{"formula": "gas-phase dissociative electron attachment e⁻ + SeCl(OEt) → SeCl⁻ + OEt", "xc": "ωB97M-V//ωB97X-D3(BJ)", "remark": "not checked against measurements; a structure keeps a stray imaginary mode", "thermochemical threshold energy at 0 K [eV]": -0.14}
{"formula": "gas-phase reaction BiH2(OSiMe3) → BiH2 + OSiMe3", "xc": "a collision-limit estimate on CCSD(T)//PBE0-D3(BJ)", "remark": "not checked against measurements", "log10 of an upper bound on the high-pressure rate constant in s⁻¹ (200 °C)": -15.0, "log10 of an upper bound on the high-pressure rate constant in s⁻¹ (300 °C)": -9.2, "log10 of an upper bound on the high-pressure rate constant in s⁻¹ (400 °C)": -5.1}
{"formula": "freestanding (100)-oriented tetragonal HfO2 (P42/nmc) thin film with a thickness of 8 cation layers", "case": "orientation given in the axes of a 3.6 × 3.6 × 5.2 Å cell, both faces clean", "xc": "HSE06 on r2SCAN+rVV10 geometries", "remark": "not checked against measurements; the film left that phase as it relaxed, and what it became depends on the search", "excess energy per surface area (mean of both faces, relative to the crystal) [J/m²]": 1.169, "energy relative to the bulk monoclinic (P21/c) phase [meV per cation]": 490.1, "magnitude of the difference between its faces' vacuum levels [eV]": 0.00}
{"formula": "InN", "case": "F at an interstitial site (F_{i})", "xc": "r2SCAN with HSE06 band edges + a hydrogenic model with r2SCAN's band mass", "remark": "an unsure finite-size correction; a lower state may be missing; this method missed its lab check", "transition level above valence band (0/-1) [eV]": 0.05, "transition level below conduction band (0/-1) [eV]": 0.63}
{"formula": "a-MoO3 surface (4.1 OH nm⁻²) representing the native oxide of molybdenum", "case": "reaction Ru(tmm)(CO)3 → Ru(tmm)(CO)2* + CO (Ru(tmm)(CO)3 = tricarbonyl(trimethylenemethane)ruthenium) at a full inhibitor layer of 3-hexyne (bound by hexyne + H* → C6H11*; 2.7 per nm²), less one molecule per cell,, 1.46 nm² periodic slab, gas held at 10 Pa", "xc": "transition-state theory on optB88-vdW//r2SCAN+rVV10", "remark": "not checked against measurements; an unconfirmed saddle; one patch of a glass that a learned potential made; with estimated vibrations", "log10 of the net rate per site in s⁻¹, ignoring competing reactions (150 °C)": -11.4, "log10 of the net rate per site in s⁻¹, ignoring competing reactions (250 °C)": -9.3, "log10 of the net rate per site in s⁻¹, ignoring competing reactions (350 °C)": -7.8}
{"formula": "amorphous multicomponent oxide with In, Ga and Zn cations in a mole ratio of 3:1:2", "case": "Zn atom (neighbours O at 1.94, 1.96, 2.11 and 2.18 Å; H at 1.78 Å; nearest metal Ga at 3.00 Å; 1.77 Å from the defect) at an O vacancy holding one H (charge +1; as H on metal; the missing O was bonded to 2 In, 1 Ga and 1 Zn; nearest metals Zn at 1.8 Å, In at 2.0 Å, In at 2.1 Å, Ga at 2.8 Å and Ga at 3.5 Å)", "xc": "DFT-r2SCAN", "remark": "such values missed their lab check; a learned potential made the glass", "quadrupole coupling C_Q of ⁶⁷Zn [MHz]": -19.1, "field-gradient asymmetry η": 0.55}
{"formula": "Si", "case": "Au at an interstitial site (Au_{i}), in the q = +1 charge state", "xc": "DFT-r2SCAN", "distance from Au to Si (the 6 nearest Si) [Å]": 2.45}
{"formula": "HF adsorbed on Ge(100)-(2×1), with one Cl on each dimer atom", "case": "coverage 0.78 per nm², intact", "xc": "rev-vdW-DF2//r2SCAN+rVV10", "remark": "not checked against measurements", "adsorption energy (negative if bound) [eV]": -0.34}
{"formula": "initially bare Ru(0001), after adsorbing 23.8 H per nm²", "case": "removal of one surface atom as RuH(g), 0.76 nm² cell", "xc": "rev-vdW-DF2//r2SCAN+rVV10", "remark": "not checked against measurements; an upper bound", "removal energy (at the easiest site found, with any ligands taken from the surface) [eV]": 6.78}
{"formula": "amorphous multicomponent oxide with In, Ga and Zn cations in a mole ratio of 2:1:1", "case": "In atom (bonded to 5 O; 2.62 Å from the defect) at an O vacancy (charge +2; the missing O was bonded to 4 In; nearest metals In at 2.1 Å, In at 2.5 Å, In at 2.6 Å, In at 2.7 Å and Zn at 3.6 Å)", "xc": "DFT-r2SCAN", "remark": "such values missed their lab check, which had only other elements; a learned potential made the glass", "quadrupole coupling C_Q of ¹¹⁵In [MHz]": -196, "field-gradient asymmetry η": 0.06}
{"formula": "disordered RuO2 layer on Ru(0001), with 3.8 OH per nm² (a model of ruthenium's native oxide)", "case": "tricarbonyl(trimethylenemethane)ruthenium adsorbed, 1.57 nm² cell, gas at 10 Pa", "xc": "transition-state theory on rev-vdW-DF2//r2SCAN+rVV10", "remark": "not checked against measurements; includes a change of the surface's moments; its electronic state is in doubt; one patch of a glass that a learned potential made; the adsorbed molecule has a nearly broken bond", "log10 of the equilibrium fractional coverage by the intact molecule, ignoring reactions (250 °C)": -10.6}
{"formula": "F interstitial in an amorphous Ga-Zn mixed oxide (Ga:Zn = 1:5 by moles of metal)", "case": "site mean, E_F set to the CBM, μ = ½E(F2)", "xc": "HISS", "remark": "a learned potential made the glass; not checked against measurements", "formation energy (charge -1) [eV]": -4.12}
{"formula": "InGaZnO4", "sg": "P2/m, no. 10", "case": "vacancy–Zn complex (V_{O}–Zn_{Ga}), Ga and Zn ordered in rows, charge +1, on the O site with 2 Ga at 1.88 to 2.15 Å and 2 Zn at 1.97 Å, atom: O with 1 Zn at 1.94 Å and 3 In at 2.19 to 2.22 Å, 1.9 Å from the defect", "xc": "r2SCAN ΔSCF", "remark": "such values missed their lab check", "core-level O 1s binding-energy shift (relative to the same site in the perfect crystal) [eV]": 0.20, "core-level O 1s binding-energy shift (relative to the mean over O's sites in the perfect crystal) [eV]": 0.09, "initial-state part of the O 1s shift (relative to the same site in the perfect crystal) [eV]": 0.29, "final-state (screening) part of the O 1s shift (relative to the same site in the perfect crystal) [eV]": -0.09}
{"formula": "rutile (001) TiO2/SnO2 SL", "case": "3 and 1 cation planes in turn, stress-free, space group Imma", "xc": "DD-PBE0 on r2SCAN+rVV10 geometries", "remark": "not checked against measurements", "calculated band gap [eV]": 3.30}
{"formula": "gas-phase dissociative ionization e⁻ + GaH(NMe2)2 → GaH(NMe2)⁺ + NMe2 + 2 e⁻", "xc": "r2SCAN-D4//ωB97X-D3(BJ)", "remark": "not checked against measurements", "thermochemical threshold energy at 0 K [eV]": 9.60}
{"formula": "interstitial Tl impurity in hydrogenated silicon nitride dielectric (amorphous SiN:H, [H] = 20 at.%)", "case": "net charge +1, mean of the cells", "xc": "DD-PBE0 on r2SCAN geometries", "remark": "not checked against measurements; the glass is a bond-switching model; the guest binds to a flaw of the glass in some cells", "barrier to migrate 10 Å from its lowest site [eV]": 2.63}
{"formula": "rutile TiO2 with 1 Be for Ti and 2 Ta for Ti in 16 formula units", "case": "lowest arrangement found, stress-free, space group Cm, the ideal rutile cell's axes a ≤ b", "xc": "PBEsol on r2SCAN+rVV10 geometries", "remark": "this method missed its lab check; the rutile cell is partly reconstructed; the rutile cell can't hold a distortion that may lower it", "optical permittivity along a": 6.63, "optical permittivity along b": 6.70, "optical permittivity along c": 7.70}
{"formula": "ClF3 on clean β-Ga2O3(010)", "case": "molecular adsorption, coverage 0.73 nm⁻²", "xc": "HSE06-D3//r2SCAN+rVV10", "remark": "not checked against measurements; the surface is metastable, as it has a lower form; at best metastable, as a reacted form is lower in r2SCAN+rVV10", "adsorption energy (negative if bound) [eV]": -0.88}
{"formula": "transformation of SiHF3 plus H2O2 into H2O plus SiF3(OH) under aqueous conditions", "case": "solutes in molecular (undissociated) form, 1 M in pure water, implicit solvation only", "xc": "DLPNO-CCSD(T)/CBS//B3LYP-D4 plus ωB97M-V/SMD solvation", "remark": "checked against only a few measurements", "Gibbs energy of reaction at 25 °C [kJ/mol]": -455.8}
{"formula": "rhombohedral LaAlO3", "case": "H at an interstitial site (H_{i}), charge +1, atom: O with 1 H at 0.98 Å, 2 Al at 1.97 to 2.07 Å and 4 La at 2.56 to 3.01 Å, 1.0 Å from the defect", "xc": "PBEsol ΔSCF on r2SCAN geometries", "remark": "such values missed their lab check", "core-level O 1s binding-energy shift (relative to the perfect crystal) [eV]": 2.27}
{"formula": "the gas-phase abstraction Si(CH3)3(N(CH3)2) + H → Si(CH2)(CH3)2(N(CH3)2) + H2", "xc": "PBE0-D3(BJ)//ωB97X-D3(BJ)", "reaction enthalpy at 298 K [kJ/mol]": -5.2}
{"formula": "β-Si3N4(0001) with 6.0 NH2 and 6.0 NH per nm²", "case": "band of the rock of NH2 bonded to Si (the higher in wavenumber of 2 such; one mode per cell) at the reacting site after the step N-H* + SiMe3(NMe2) → N-SiMe2(NMe2)* + CH4, 1.5 nm² cell", "xc": "rev-vdW-DF2", "remark": "not checked against measurements; the product may have lower forms", "infrared intensity (per cell, field normal to the surface) [km/mol]": 11}
{"formula": "one Se atom on free-standing monolayer h-BN with a divacancy", "case": "at the top of the permeation barrier", "xc": "HSE06-D3(BJ) on r2SCAN+rVV10 geometries", "remark": "bonds of the sheet break open", "calculated gap between the filled and empty levels at Γ (in a periodic sheet of 70 atoms) [eV]": 3.64}
{"formula": "gaseous CoF2", "case": "name: cobalt difluoride", "xc": "binary-encounter-Bethe (BEB) theory on Hartree-Fock orbitals with an ωB97M-V threshold", "remark": "not checked against measurements; Hartree-Fock's electronic state may differ from DFT's", "electron-impact ionization rate coefficient (Maxwellian electrons, kT = 2 eV) [m³/s]": 2.3e-17, "electron-impact ionization rate coefficient (Maxwellian electrons, kT = 3 eV) [m³/s]": 2.9e-16, "electron-impact ionization rate coefficient (Maxwellian electrons, kT = 5 eV) [m³/s]": 2.8e-15, "electron-impact ionization rate coefficient (Maxwellian electrons, kT = 10 eV) [m³/s]": 2.1e-14}